MgCdZnO3 [P3m1], -1.5% uniaxial strain along [1-100] by GLLB-SC -> average electron effective mass 0.26 m₀
ZnPbSeTe [P3m1] by GLLB-SC -> average electron effective mass 0.39 m₀
CdLa2P2Te [P-6m2] by LDA (VWN) -> average electron effective mass 0.63 m₀
SnSi5C6 [P3m1], uniaxial ε_[11-20] = +3%, ε_⊥ = 0 by LDA -> average electron effective mass 0.39 m₀
AlGaB2N4 [Amm2], uniaxially strained by +2% along [100] by vdW-DF-cx (remark: doubtful) -> average electron effective mass 0.67 m₀
AlSb [F-43m] by LDA -> average electron effective mass 0.31 m₀ [observed: electron mass = 0.3 m_e (approximate)]
HfO2 (hafnium oxide), free-standing 2D crystal by PBE (remark: doubtful) -> average electron effective mass 1.03 m₀
Cd3MgS2Se2 [Amm2], +2.4% (010) biaxial strain, out-of-plane dimension fixed by revPBE+D3(BJ) -> average electron effective mass 0.13 m₀
Mg2GeSnO6 [Cc], +0.5% biaxial strain parallel to (100) by AM05 -> average electron effective mass 0.36 m₀
ZnV2O6 (zinc vanadium oxide) [C2], +1.5% biaxial strain parallel to (001) by r2SCAN (remark: doubtful: the k-points may have missed a band edge, or a crossing of bands) -> average electron effective mass 4.02 m₀
InAlO3 (indium aluminum oxide) [P63/mmc] by PBE -> average electron effective mass 0.28 m₀
BiSbSe2Te [R3m] by LDA (VWN) (remark: doubtful: the gap is so narrow that the bands may be inverted) -> average electron effective mass 0.11 m₀
SrGa2Se4 (strontium gallium selenide) [Cccm] by r2SCAN -> average electron effective mass 0.37 m₀
theta-Al2O3 [C2/m] by AM05 -> average electron effective mass 0.39 m₀
GeSi3O8 [Immm], sheared by +1.5% between the [010] and [001] axes by PBE -> average electron effective mass 0.39 m₀
RbGeBr2I [P4/mmm] by MS2 -> average electron effective mass 0.09 m₀
InGa3Al2As6 (indium gallium aluminum arsenide) [P3m1] by TPSS -> average electron effective mass 0.05 m₀
Mg2Br3I [P-6m2] by TPSS -> average electron effective mass 0.30 m₀
rock-salt LiBr [Fm-3m], at 0.5 GPa by PBE -> average electron effective mass 0.34 m₀
ScLaBr4Cl2 [Pm], uniaxially strained by -0.75% along [001] by LDA (remark: doubtful: the cell may not be fully relaxed) -> average electron effective mass 2.03 m₀
GaAl2P3 (gallium aluminum phosphide) [I-4m2], constrained to the GaAl2As3 lattice by PBE -> average electron effective mass 0.12 m₀
K5LiF6 [P-3m1] by PW91 -> average electron effective mass 0.56 m₀
LiCuS (lithium copper sulfide) [P63/mmc] by PBEsol -> average electron effective mass 0.15 m₀
CdSnZn2O4 (cadmium tin zinc oxide) [Imm2] by PBE+D3(BJ) -> average electron effective mass 0.56 m₀
LaYAl2O6 (lanthanum yttrium aluminum oxide) [I-42m] by r2SCAN -> average electron effective mass 0.62 m₀
LiCu4BiO4 (lithium copper bismuth oxide) [C2] by PBEsol -> average electron effective mass 0.94 m₀
TiZrPbCaO6 [Pm], +3% (010) biaxial strain, out-of-plane dimension fixed by SCAN (remark: doubtful) -> average electron effective mass 1.24 m₀
Al4S3Se3 [P2/m] by PBE+D3(BJ) (remark: doubtful) -> average electron effective mass 0.29 m₀
MgZnSn2O6 (magnesium zinc tin oxide) [R3], -1.5% biaxial strain parallel to (0001) by PBE -> average electron effective mass 0.25 m₀
CuSbS2 [Pnma] by LDA -> average electron effective mass 0.62 m₀
GaIn3Se2S2 [P3m1], -1% biaxial strain parallel to (0001) by PBEsol+D3(BJ) -> average electron effective mass 0.11 m₀
HfIn4GeSi2O14 [Cm] by r2SCAN -> average electron effective mass 0.36 m₀